DFT results

| compound | system | theory | remark | result |
|---|---|---|---|---|
| W (110), bare | reaction Hf(MeCp)2Me(OMe) → Hf(MeCp)2(OMe)* + Me* (Hf(MeCp)2Me(OMe) = methoxo(methyl)bis(methylcyclopentadienyl)hafnium), 1.13 nm² cell, gas at 10 Pa | transition-state theory on optB88-vdW//r2SCAN+rVV10 | r2SCAN+rVV10 missed its lab check on sticking probabilities; a lower path may exist; crowded by its periodic images; the adsorbed molecule has a nearly broken bond; the saddle may be that of another motion | log10 of the net rate per site in s⁻¹ at 150 °C, ignoring competing reactions 4.1; log10 of the net rate per site in s⁻¹ at 250 °C, ignoring competing reactions 4.1; log10 of the net rate per site in s⁻¹ at 350 °C, ignoring competing reactions 4.0; log10 of the net rate per site in s⁻¹ at 450 °C, ignoring competing reactions 4.0 |
| amorphous Al2O3 with 7.2×10¹⁴ OH/cm² | reaction O-[C4H12NSi]* + HfCl4 → O-HfCl3* + [C4H12NSi]Cl at a full inhibitor layer of bis(dimethylamino)dimethylsilane (bound by SiMe2(NMe2)2 + H* → SiC4H12N* + C2H7N; 1.8 per nm²), 1.11 nm² cell, gas at 10 Pa | transition-state theory on r2SCAN+rVV10 | not checked against measurements; an unconfirmed saddle; one patch of a glass that a learned potential made; the separated products may be too high; the slab has a lower form; with estimated vibrations | log10 of the net rate per site in s⁻¹ at 150 °C, ignoring competing reactions -12.3; log10 of the net rate per site in s⁻¹ at 250 °C, ignoring competing reactions -8.8; log10 of the net rate per site in s⁻¹ at 350 °C, ignoring competing reactions -7.7 |
| amorphous SiO2 with 4.1×10¹⁴ OH/cm² | reaction [C2H3O2]* + HfI4 → I* + [C2H3O2]HfI3 at a full inhibitor layer of acetic acid (bound by AcOH + OH* → C2H3O2* + H2O; 3.4 per nm²), less one molecule per cell,, 1.45 nm² cell, gas at 10 Pa | transition-state theory on optB88-vdW//r2SCAN+rVV10 | not checked against measurements; one patch of a glass that a learned potential made; the slab has a lower form; with estimated vibrations | log10 of the net rate per site in s⁻¹ at 150 °C, ignoring competing reactions -6.9; log10 of the net rate per site in s⁻¹ at 250 °C, ignoring competing reactions -3.8; log10 of the net rate per site in s⁻¹ at 350 °C, ignoring competing reactions -3.3 |
| amorphous HfO2 with 6.7×10¹⁴ OH/cm² | reaction O-H* + Ru(tmm)(CO)3 → O-Ru(CO)3(tmm·H)* (Ru(tmm)(CO)3 = tricarbonyl(trimethylenemethane)ruthenium) at a full inhibitor layer of (dimethylamino)trimethylsilane (bound by SiMe3(NMe2) + H* → SiC3H9* + C2H7N; 2.5 per nm²), less one molecule per cell,, 1.19 nm² cell, gas at 10 Pa | transition-state theory on optB88-vdW//r2SCAN+rVV10 | not checked against measurements; one patch of a glass that a learned potential made; the product can fall back, so it assumes a further step that takes 1 s; with estimated vibrations | log10 of the net rate per site in s⁻¹ at 150 °C, ignoring competing reactions -12.9; log10 of the net rate per site in s⁻¹ at 250 °C, ignoring competing reactions -12.0; log10 of the net rate per site in s⁻¹ at 350 °C, ignoring competing reactions -12.3 |